{"formula": "rutile TiO2 supercell (8 formula units) containing 1 interstitial H plus 1 Nd substituting for Ti", "case": "lowest arrangement found, stress-free, space group P1, the ideal rutile cell's axes a ≤ b", "xc": "LDA", "remark": "not checked against measurements; the rutile cell is partly reconstructed; the cell is polar, so this may be a frozen ferroelectric's response; undoped rutile TiO2 comes out much too soft; includes local shifts around the defects", "polarization estimated from nominal ionic charges [μC cm⁻²]": 21.9}